LDA predicts that ZnAl2SnO6 (R3) (R3 order with 77% unlike pairs) (remark: doubtful: it includes the strain energy of another functional's geometry) has a configurational energy relative to the ordered R3 structure containing 100% unlike pairs of 5.302 meV/atom.

MACE-MPA-0 (machine-learned potential) gives Mg2YAsO6 (R3) (R3 order with 54% unlike pairs) a configurational energy relative to the ordered R3 structure containing 100% unlike pairs of -32.72 meV/atom.